DFT results

compound; space group; method; result
Co2NiAl2; I4/mmm; DFT-r2SCAN; "largest atomic moment 1.68 μB; magnetisation 0.63 T; size of the spin polarisation at Fermi level 56 %; lead of parallel spins over the best other order 22 meV per magnetic atom"
NiC4Bi2; P21/m; r2SCAN+rVV10; "density 7.56 g/cm³; energy above competing phases 71 meV/atom; cohesive energy 5.76 eV/atom; states at Fermi level 0.27 per eV per atom"